Simulation summary

## C2H6N4Se2 [#14], +1% biaxial strain in the (001) plane
r2SCAN+D3(BJ) results
electron effective mass: 3.18 m0

## Al2Cu2SSe2Te [#1]
MGGAC results
electron effective mass: 0.30 m0

## C8H6N2S6 [#14], at 1 GPa
rVV10 results
electron effective mass: 0.48 m0

## strontium pyrotantalate (Sr2Ta2O7) [#63]
r2SCAN results
electron effective mass: 0.74 m0

## silver(I) cyanide (AgCN) [#160], -1% biaxial strain in the (11-20) plane
mTASK results
electron effective mass: 0.68 m0

## C5H4N2O3Se2 [P-1], on the lattice of C5H4N2O3S2
HSE06+D3(BJ) results
electron effective mass: 2.49 m0

## HfRe2S3Se2Te [Cm], -2.4% biaxial strain in the (001) plane
r2SCAN+rVV10 results
remark: doubtful
electron effective mass: 1.34 m0

## CaMgRb2Sb2 [#115], +1% uniaxial strain along [001], other dimensions held
HSE06 results
electron effective mass: 0.17 m0

## Mg2SeTe [#8], Cm order
PBEsol results
electron effective mass: 0.19 m0

## Ca2AuO2I [R-3m]
MGGAC results
electron effective mass: 0.57 m0

## chalcopyrite cadmium silicon diphosphide
TASK results
electron effective mass: 0.35 m0

## BiLi3O4 [#139]
TM results
electron effective mass: 0.61 m0

## C6H6AlIO2 [P-1]
r2SCAN+D3(BJ) results
remark: doubtful
electron effective mass: 4.47 m0

## BaHfS4Sr [#65]
BLYP results
remark: doubtful
electron effective mass: 0.26 m0

## H4MnAs3NS6 [R3], +1.5% biaxial strain in the (0001) plane
HSE06 results
electron effective mass: 0.92 m0

## N4Sc2SnZn [#6]
LDA results
electron effective mass: 0.20 m0

## 1T-tin(IV) selenide, +1.5% biaxial strain in the (10-10) plane
N12-SX results
electron effective mass: 0.39 m0
experimental value: SnSe2 (P-3m1): electron mass = 0.4 m_e (single crystal, effective mass, n-type, uncertainty 0.2)

## N12P6SZn4 [#217]
HSE06 results
electron effective mass: 1.25 m0

## O1-NiO2 [P-3m1], -1.6% uniaxial strain along [1-100]
MGGAC results
remark: doubtful
electron effective mass: 0.92 m0

## O7Sb2Zn2 [#12], +2.4% uniaxial strain along [001], other dimensions held
PBEsol results
electron effective mass: 0.26 m0

## PbZn3S4 [R3m]
r2SCAN results
electron effective mass: 0.70 m0

## GaN4PZn2 [#82]
v2-sregTM results
electron effective mass: 0.29 m0

## CdMnSe2 [#8], +1.6% biaxial strain in the (001) plane, other dimensions held
PBEsol results
electron effective mass: 0.14 m0

## MgCu2TiSe4 [I-4], on the lattice of MgCu2TiS4
PBEsol results
remark: doubtful
electron effective mass: 1.13 m0

## HfLu2O6Sr [#148], +2% biaxial strain in the (0001) plane
PBEsol results
electron effective mass: 0.43 m0

## dimagnesium silicate (Mg2SiO4) [#164], -1.6% biaxial strain in the (0001) plane
HSE06 results
electron effective mass: 0.42 m0

## CaO3Sb [#148], on the lattice of CaBiO3
r2SCAN+D3(BJ) results
electron effective mass: 0.47 m0

## Cd4Se3Sn2Te3 [#8]
PBEsol results
electron effective mass: 0.32 m0

## Ag2BaC2O6 [#147], on the lattice of PbAg2C2O6
LDA results
electron effective mass: 0.75 m0

## Ba3NiO4 [#167]
PBEsol results
remark: doubtful
electron effective mass: 2.91 m0

## C9H4Cl3IO [#2]
r2SCAN+D3(BJ) results
remark: doubtful
electron effective mass: 2.50 m0

## C6H7NTe3 [#11]
HISS results
electron effective mass: 1.26 m0